Simulation summary

Compound; Symmetry; System; Method; Relative weight of four-phonon processes in the scattering of heat-conducting phonons at 100 K (r2SCAN+U Boltzmann transport) [%]; Phonon mean free path at 50% cumulative lattice thermal conductivity at 100 K (BTE, r2SCAN+U) [nm]
triclinic K4Fe(P3O9)2·4H2O; P-1, #2; temperature: 100; r2SCAN+U; 25.8; 24.9
Ba2AlV2F11; P32; temperature: 100; r2SCAN+U; 9.0; 27.5